Calculated properties

Q: What does LAK on r2SCAN geometries give for an O atom (of a hydroxyl; neighbours Zn at 1.98 Å (which has 5 O), Zn at 2.14 Å (5 O), In at 2.36 Å (6 O); H at 0.967 Å; 0.97 Å from the defect) at interstitial H (charge -1; as a hydroxyl; nearest metals Zn at 2.5 Å, Zn at 2.5 Å, Ga at 2.7 Å, In at 2.9 Å and Ga at 3.0 Å) in InGaZnO₄ (amorphous) (remark: such values missed their lab check; a learned potential made the glass; it may ionize in a larger cell; metals trap two of the electrons, and in HSE06 such forms are almost never as stable as charge +1)?
A: The nuclear quadrupole coupling constant C_Q of ¹⁷O is -6.74 MHz and the quadrupole asymmetry parameter η is 0.23.